Calculated properties

DFT-HSE06 gives W2B3 (tungsten boride) (space group Imm2, #44) (remark: without LO-TO splitting) a highest Γ-point phonon frequency of 836 cm-1.